DFT results

GGA-PBEsol run on Ni₂Cu in #164 finished: electronic density of states near the Fermi level (within about 0.4 eV) = 1.205 states/eV per atom, spin polarisation in the vicinity of the Fermi level = -49.15 %, maximum site-projected spin moment = 0.647 μB